Calculated properties

With r2SCAN meta-GGA, we obtain for TiFe2Zn in P4/mmm (remark: doubtful) a calculated bandgap of 0.00 eV. With HSE06 hybrid DFT, we obtain for Pb3SnSeTe2S in Fmm2, orthorhombic a density of 7.386 g/cc, an average nearest-neighbor distance ⟨dNN⟩ of 2.945 Å, a unit cell dimension a of 8.824 Å, a lattice constant b of 12.54 Å and a c lattice constant of 17.98 Å. With DFT (PBEsol), we obtain for Zn2CrO4 in C2/c (on the lattice of Zn2WO4) a magnetic moment per atom of 0.29 μB per atom. With HSE06 hybrid DFT, we obtain for MgCdZn5O7 in R3m (at 10 GPa) a calculated bandgap of 2.01 eV. Calculations on Sc3CoRh2Pt6 in C2/m, monoclinic with r2SCAN meta-GGA yield a cell volume per atom of 15.3 Å³/atom. With DFT (PBEsol), we obtain for Mg2TiO4 in Imma, orthorhombic (-2.4% biaxial strain in the (010) plane) (remark: doubtful) a mh* (harmonic average over directions) of 1.989 mₑ. Calculations on CoIn2PbO6 in R3, rhombohedral with rMS-RPBEl yield a magnetic moment per atom of 0.30 μB per atom. With PBEsol+D3(BJ), we obtain for CdMgSe2 in P3m1 a mh* (harmonic average over directions) of 0.417 mₑ.